Computed values

Ge(111) surface with 2/3 ML of F and 1/3 ML of As at a strain of +3% by PBEsol -> energy of grafting -0.108 eV per site
H2N–Si–Si–H dimers by PBE -> strain and steric energy 0.06 eV per dimer
BaRh2Sb2 in I4/mmm by r2SCAN+rVV10 -> volume 24.5 Å^3/atom
Hf4CS in Pnma, (001) face by r2SCAN -> work function φ 3.86 eV